Simulation summary

When one impact of a neutral 50 eV Ar atom on Si(100)-(2×1), with one H on each dimer atom (incident at 55° from the normal, on a line that passes 1.74 Å from H 1.4 Å above the top and 0.54 Å from H 1.4 Å above the top, slab at 0 K) is calculated with r2SCAN molecular dynamics (remark: not checked against measurements; a longer run might end differently; one trajectory, not a mean), the final number of broken substrate bonds is 0.00.

When the homogeneous gas-phase protolytic reaction between GeH4 and CH3CH(CH3)OH producing GeH3OCH(CH3)2 and H2 is calculated with transition-state theory with Eckart tunneling on CCSD(T)//ωB97X-D3(BJ) (remark: the same calculation in ωB97M-V missed its lab check on rates; its basis overbinds saddles with such heavy atoms, so the barrier is probably too low), the log₁₀ of the rate coefficient in cm³ molecule⁻¹ s⁻¹ at 100 °C in the high-pressure limit is -38.8, the log₁₀ of the rate coefficient in cm³ molecule⁻¹ s⁻¹ at 200 °C in the high-pressure limit is -33.5, the log₁₀ of the rate coefficient in cm³ molecule⁻¹ s⁻¹ at 300 °C in the high-pressure limit is -30.0 and the log₁₀ of the rate coefficient in cm³ molecule⁻¹ s⁻¹ at 400 °C in the high-pressure limit is -27.5.

We ran PBEsol on a random distribution of S on the Cu sublattice of Cu (#225) (2.9 defects per 100 lattice sites) and found that its RMS atomic displacement from lattice sites is 0.04 Å and its maximum principal strain of any cell against the equal-volume ideal crystal, uncertainty up to 2 percentage points is 0.7 %.

When the surface reaction Si3H8(a) → SiH3SiH2(a) + SiH3(a) on Si-terminated CoSi2(111) with Cl preadsorbed at 9.0 atoms nm⁻² (slab area 1.12 × 10⁻¹⁴ cm² per cell) is calculated with harmonic transition-state theory on optB88-vdW//rev-vdW-DF2 (remark: the same calculation in rev-vdW-DF2 missed its lab check on clean surfaces' barriers; the layer rearranges into a higher form than its reference, and a lower one may exist; an adsorbed state may be short-lived; the surface itself rearranges; may include a further rebuilding of the surface; only an estimate, as no saddle converged), the log10 of the reverse reaction rate per site in s⁻¹ at unit coverages and 300 °C is 9.9.

When a Zn atom (bonded to 4 O; 3.94 Å from the defect) at an O vacancy holding two H (charge +2; as one H on metal and a hydroxyl; the missing O was bonded to 2 In and 2 Zn; nearest metals Zn at 1.9 Å, Zn at 1.9 Å, In at 2.6 Å, In at 2.9 Å and Zn at 3.3 Å) in amorphous In-Zn-O with In:Zn = 1:5 is calculated with r2SCAN (remark: such values missed their lab check; a learned potential made the glass), the nuclear quadrupole coupling constant C_Q of ⁶⁷Zn is 23.2 MHz and the EFG tensor asymmetry is 0.08.

We ran PBEsol on r2SCAN geometries on Ag_i in amorphous Ni55W45 (initial guess: largest voids, structure relaxed, mean across sites) (remark: not checked against measurements; a learned potential made the glass; other atoms move most in some hops) and found that its solution energy at the saddle point of the lowest-barrier hop, relative to bulk Ag is 3.18 eV.

When gaseous Hf(OEt) (name: ethoxohafnium) is calculated with binary-encounter-Bethe (BEB) theory on Hartree-Fock orbitals with an ωB97M-V threshold (remark: not checked against measurements; its ionization threshold is unsure), the total ionisation cross section σ_ion for 8 eV electrons is 1.35 Å², the total ionisation cross section σ_ion for 10 eV electrons is 2.87 Å², the total ionisation cross section σ_ion for 12 eV electrons is 4.04 Å² and the total ionisation cross section σ_ion for 15 eV electrons is 5.63 Å².

When an O atom (in CO; bonded to C, and to 2 Ta of the surface) of the adsorbed product of the step Mo(CO)6 → Mo(CO)5* + CO* on bare Ta(110) slab (surface concentration Γ = 0.81 nm⁻²) is calculated with r2SCAN+rVV10 (remark: the product may have lower forms), the bond distance R(O–C) is 1.36 Å, the shortest O–Ta bond length to the surface is 2.16 Å, the maximum bond length r_max(O–Ta_surf) is 2.19 Å and the vertical distance above the highest heavy atom of the adsorbate-free surface is 1.6 Å.

We ran r2SCAN on an O atom (bonded to 1 In and 2 Ga; to 1 In, 2 Ga and 1 Zn without the defect; 2.00 Å from the defect) at an O vacancy (charge +2; the missing O was bonded to 1 In and 2 Ga; nearest metals Ga at 2.1 Å, Ga at 2.3 Å, In at 3.2 Å, In at 3.4 Å and Ga at 3.5 Å) in amorphous In-Ga-Zn-O (In:Ga:Zn = 1:2:1) (remark: such values missed their lab check; a learned potential made the glass; the structure isn't a minimum in HSE06; includes a lasting rearrangement of the glass) and found that its C_Q(¹⁷O) is -3.78 MHz and its EFG tensor asymmetry is 0.41.

We ran r2SCAN ΔSCF on HSE06 geometries on an O atom (bonded to 1 Al at 1.80 Å, 1 Ga at 1.90 Å and 2 Zn at 2.01 to 2.19 Å; 2.6 Å from the defect's centre; 0.4 Å into the amorphous Al2O3 from the interface) at an O vacancy with added N (charge +2; spin moment 1 μB; 0.6 Å into the amorphous InGaZn4O7 from the interface) in a stack of non-crystalline Al2O3 layer over a non-crystalline InGaZn4O7 underlayer (remark: atoms' shifts narrowly missed their lab check; one small model of the interface; the mean of any spin-split line; includes a wider rearrangement of the stack) and found that its O 1s core-level shift relative to the same atom in the defect-free structure is 0.15 eV.

When the point defect He_i in MoN (#62) (helium pressure of 1 bar, provided no compound is formed) is calculated with PBEsol on rescaled r2SCAN geometries (remark: not checked against measurements; the defect's cell may have distorted, which slightly raises its energy), the base-10 logarithm of the solid solubility of helium at 100 °C in atoms per matrix atom is -72.5, the base-10 logarithm of the solid solubility of helium at 400 °C in atoms per matrix atom is -43.3 and the base-10 logarithm of the solid solubility of helium at 800 °C in atoms per matrix atom is -29.8.

We ran RPBE on Pt (#225) (stretched along [100], otherwise unconstrained) (remark: sensitive to the electronic smearing) and found that its true stress at 1% tensile strain is 1.17 GPa, its true stress at 2.5% tensile strain is 3.07 GPa and its true stress at 5% tensile strain is 6.25 GPa.

When a Zn_Al-Si_Al pair in sapphire (Al2O3) (charge +1, spin 1/2, about C1 symmetry, nucleus: Zn with 6 O at 1.92 to 2.24 Å, part of the defect, 2.07 Å from the atom with the most spin) is calculated with HSE06 (remark: the isotropic part lacks core polarization), the smallest-magnitude principal value of the ⁶⁷Zn hyperfine tensor is -55.0 MHz, the middle ⁶⁷Zn A-tensor principal value (ordered by magnitude) is -56.6 MHz and the principal component of A(⁶⁷Zn) with the largest absolute value is -114 MHz.

When a V_N-C_N pair in β-Si3N4 (on N bonded to 3 Si at 1.74 Å on average and N bonded to 3 Si at 1.74 Å on average, magnetization 0 μB per cell at charge -2 and 1 μB per cell at charge -3) is calculated with HSE06 (remark: the pair isn't bound at some charges; such values missed their lab check), the Franck–Condon energy E_FC in final charge state -2, from the ground-state geometry of initial charge state -3 is 0.90 eV, the Huang–Rhys factor in charge state -2, starting from the geometry of charge state -3 is 15, the effective vibrational quantum ħΩ at charge -2 along the generalized coordinate Q between charge states -2 and -3 is 54 meV, the Franck–Condon energy E_FC in final charge state -3, from the ground-state geometry of initial charge state -2 is 0.79 eV, the Huang–Rhys factor in charge state -3, starting from the geometry of charge state -2 is 13 and the effective vibrational quantum ħΩ at charge -3 along the generalized coordinate Q between charge states -2 and -3 is 50 meV.

When a Ga atom (bonded to 4 O; 3.88 Å from the defect) at interstitial H (charge -1; as a hydroxyl; nearest metals Zn at 2.5 Å, Zn at 2.5 Å, Zn at 3.3 Å, Zn at 3.4 Å and Zn at 3.6 Å) in amorphous Ga-Zn-O with Ga:Zn = 1:5 is calculated with r2SCAN (remark: such values missed their lab check; a learned potential made the glass; it may ionize in a larger cell; metals trap two of the electrons, and in HSE06 such forms are almost never as stable as charge +1; the sign means little, as η is near 1), the ⁷¹Ga quadrupole coupling constant (C_Q) is -12.5 MHz and the EFG tensor asymmetry is 0.97.

We ran HSE06 on substitutional Ni on the W site next to S vacancy in freestanding 2H-WS2 monolayer (remark: a hybrid suits the metal reservoir poorly; a lower bound, as the guest's own compounds aren't counted; not checked against measurements) and found that its E_f (q = 0, W-rich, μ_Ni = μ(fcc Ni)) is 4.57 eV and its E_f (q = 0, S-rich, μ_Ni = μ(fcc Ni)) is 3.20 eV.

We ran PBE0-D3(BJ)//ωB97X-D3(BJ) on the gas-phase dissociative ionization e⁻ + CoCp(thf) → CoCp⁺ + THF + 2 e⁻ (thf: tetrahydrofuran) (remark: not checked against measurements) and found that its 0 K thermochemical limit for the reaction is 7.68 eV.

When the band of the antisymmetric C-H stretch of CH3 bonded to Al (2 modes per cell) at the reacting site before the step Cl* + AlMe2* → AlMe2Cl (earlier: AlMe2Cl monomer dissociates at its bond to Cl) on bare Rh(111) (1.0 nm² cell) is calculated with r2SCAN+rVV10 (remark: not checked against measurements), the IR intensity per cell from the dynamic dipole normal to the surface is 0.2 km/mol.

When Br hopping between interstitial positions in HfN (#225) (stable configuration: substitutional Br on the N sublattice plus the ejected N atom) is calculated with r2SCAN (remark: not checked against measurements; the small cell strains the interstitial, raising its energy; the small cell strains the saddle, raising its energy), the E_m (3D diffusion, without ZPE) is 2.74 eV and the 3D migration energy barrier E_m with zero-point correction is 2.73 eV.

When wurtzite CdSe (P63mc) with Ga on 6.25% of the Cd sites (1.1×10²¹ cm⁻³) (periodic array of neutral dopants, at the undoped r2SCAN+rVV10 lattice, no spin-orbit coupling) is calculated with HSE06 on r2SCAN geometries (remark: this method missed its lab check; the Fermi level is uncertain), the ε_F − ε_v is 2.647 eV and the blue shift of the absorption edge is 1.150 eV.

When wurtzite AlN with Sr on 25% of the cation sites and Ge on 25% of the cation sites (stress-free, one quasi-random Al24Sr12Ge12N48 cell) is calculated with PBEsol (remark: the same calculation in r2SCAN+rVV10 missed its lab check), the high-frequency dielectric constant perpendicular to the c axis is 5.70 and the high-frequency dielectric constant parallel to the c axis is 5.80.

We ran r2SCAN on Si3Ge (space group P-4m2) in which V replaces 6.25% of the Ge atoms (7.5×10²⁰ cm⁻³) (long-range-ordered alloy, regularly spaced neutral dopants, constrained to the pristine r2SCAN cell, no SO coupling) (remark: not checked against measurements; one dopant per cell can't show mixed charge states) and found that its ratio of free-carrier concentration in the host bands to dopant concentration is 0.00.

We ran r2SCAN on HSE06 geometries on Ti on Mg's site in MgO (Fm-3m) (charge +1, spin 1/2, about D4h symmetry) and found that its total spin population on the Mg atoms is 0.01 electrons, its total spin population on the O atoms is 0.11 electrons and its total spin population on the Ti atoms is 0.88 electrons.

When the point defect Ti_Hf in HfSiO4 (#141) (charge +1, spin 1/2, about C1 symmetry, nucleus: Ti with 7 O at 1.93 to 2.23 Å, part of the defect, 2.82 Å from the atom with the most spin) is calculated with PBEsol on HSE06 geometries (remark: not checked against measurements), the C_Q(⁴⁷Ti) is 30.3 MHz.